Computed values

NaAg2Cl3(100) surface (space group I4/mmm, no. 139), 9.7 Å thick layer by HSE06 => theoretical smallest direct gap 3.002 eV
Pd12Au3Sb (space group P4/mmm, no. 123), Au-site Pt (PtAu) (site 1 of 2), 1 out of 6 by vdW-DF2 => average DOS within approximately ±0.4 eV of the Fermi level 1.151 states/eV per atom
YRu4P2(001) surface (space group P42/mnm, no. 136), 3.7 Å thick layer by PET-MAD-S 1.6 (machine-learned potential) => surface formation energy 2.20 J m⁻²
TaNb2WS8 (space group Imm2, no. 44), neutral W-on-Nb antisite defect (WNb), cell size N_atoms = 24 by HSE06+D3(BJ) (remark: doubtful: the cells may differ in a second way, such as a distortion that only some of them made, so their differences needn't come from the stated change) => average DOS within approximately ±0.4 eV of the Fermi level 0.337 states/eV per atom
CdNiF4(100) surface (space group Cmmm, no. 65), 10.4 Å thick layer by r2SCAN+rVV10 => E_vac − E_VBM 7.73 eV
Pb4SnSe2Te3 (space group Cm, no. 8) by PBEsol (remark: without LO-TO splitting) => highest-frequency Γ mode without LO–TO splitting 122 1/cm
V4Ni2P3(010) surface (space group Amm2, no. 38), 15.7 Å thick layer by MACE-MPA-0 (machine-learned potential) => surface formation energy 1.89 J m⁻²
LaCoC2 (space group Amm2, no. 38) by LDA => average DOS within approximately ±0.2 eV of the Fermi level 0.395 states/eV per atom, ⟨v_F⟩ 1.923 10⁵ m/s
Co4P4Te3Se (space group Pc, no. 7) by SOGGA (remark: doubtful: the gap is so narrow that the bands may be inverted) => orientationally averaged effective hole mass (harmonic average) 0.491 m_e
YBiSe(100) surface (space group P4/nmm, no. 129), 10.6 Å thick layer by rev-vdW-DF2 (remark: doubtful) => average DOS within approximately ±0.2 eV of the Fermi level 0.390 states/eV per atom
TiAgAl2 (space group I-4m2, no. 119) by PBEsol+SOC => bulk modulus K 114 GPa
SrAu2P (space group I-4m2, no. 119), P-site Se (SeP), 1 out of 9 by SG4 => average DOS within approximately ±0.4 eV of the Fermi level 0.378 states/eV per atom
Sr2Pt4AlSi3 (space group C222, no. 21), Sr-site Eu (EuSr), 1 out of 6 by PBEsol => substitution energy E_sub -0.54 eV
TaW2Mo (space group F-43m, no. 216), neutral Mo-on-W antisite defect (MoW) (next to 4 Mo and 4 W), cell size N_atoms = 32 by r²SCAN => average DOS within approximately ±0.4 eV of the Fermi level 0.437 states/eV per atom
iron platinum(100) surface (space group C2/m, no. 12), 17.3 Å thick layer by PBEsol => average nearest-neighbor distance ⟨d_NN⟩ 2.581 angstrom, extent of the slab's atomic coordinates along the surface normal 15.19 angstrom, minimum interatomic distance 2.553 angstrom
GeSi4O10 (space group F222) by HSE06 => unit-cell parameter a 10.17 angstrom, unit cell dimension b 10.17 angstrom, c-axis lattice parameter 12.54 angstrom
Sc5PtAu4(110) surface (space group P4/mmm, no. 123), 9.4 Å thick layer by MGGAC (remark: doubtful) => average DOS within approximately ±0.2 eV of the Fermi level 0.762 states/eV per atom
Ag5Cu4 (space group R3, no. 146) by HSE06 => formation enthalpy 0.08 eV/atom
Ca5MgS6 (space group C2/m), (010) surface, 17.7 Å film by HSE06 => electron affinity (EA) 1.58 eV
Hf6Fe5Ni (space group C2/m) by EV93 => average DOS within approximately ±0.4 eV of the Fermi level 0.646 states/eV per atom
Fe2Co3 (space group R-3m, no. 166) by optPBE-vdW (remark: not the ground state; doubtful: it includes the strain energy of another functional's geometry) => formation enthalpy 0.09 eV/atom
NbGeTe4 (space group Cmc21, no. 36) by LDA => average DOS within approximately ±0.4 eV of the Fermi level 0.448 states/eV per atom
SiO2 (space group P6322), Nb substituting for Si, 1 in 12 by r²SCAN (remark: doubtful: the cell's symmetry or starting geometry may have kept it from a lower structure) => average distance from the dopant site to its 4 nearest neighbors 1.919 angstrom
TlCdBr3(001) surface (space group Pnma, no. 62), 7.6 Å thick layer by WC => theoretical electronic band gap 3.21 eV